Calculated properties

When the (111) facet of cubic Mg3P2 (Pn-3m) (film thickness 13.9 Å) is calculated with PBE+D3, the ionization potential is 3.91 eV.
When monoclinic Pd4V3TiSi4 (Pm) is calculated with SevenNet-l3i5 (machine-learned potential), the bulk modulus B is 177 GPa.
When a neutral Ga vacancy in In2GaAs3 (I-4m2) (30-atom cell, from the pure elements) is calculated with PET-OMAD-S (machine-learned potential), the defect formation enthalpy ΔHf is 3.01 eV.
We ran HSE06 hybrid DFT on monoclinic GeSn2N4 (P21/m) and found that its calculated min. direct gap is 1.891 eV.
When a neutral V vacancy in AlVN2H (P-6m2) (under +2% of biaxial strain in the (0001) plane (on the ordered crystal's own axes), 35-atom cell, from the pure elements) is calculated with DFT (PBEsol), the defect formation enthalpy ΔHf is 6.18 eV.
When monoclinic HfSSe (Cm) is calculated with HSE06@PBE, the calculated maximum gap around the Fermi energy is 1.532 eV and the calculated highest occupied to lowest unoccupied eigenvalue gap is 1.532 eV.
When the (110) facet of cubic ZnLi2Ge (F-43m) (film thickness 10.8 Å) is calculated with PBE+D3(BJ), the work function φ is 3.30 eV.
When the (110) surface of GeSiO4 (C2221) (15.0 Å film) is calculated with DFT (PBEsol), the surface energy is 0.95 J/m2.
We ran DFT (PBEsol) on a neutral O vacancy (site 4 of 4) in SiO2 (P21) (36-atom cell) and found that its mean outward NN displacement Δr around the defect is -0.304 Å and its largest displacement of a host atom is 0.709 Å.
We ran PW91 on a (100) film of Cs2NF (around 7 Å in thickness, indices relative to the ordered structure's axes) and found that its E_vac − E_CBM is 3.42 eV.
When a sheet of GeSSe (P2/m) (5 layers) is calculated with r2SCAN meta-GGA, the E_vac − E_CBM is 5.86 eV.
When SrPd2BiP (I4mm) is calculated with optB88-vdW, the calculated band-gap energy is 0.00 eV.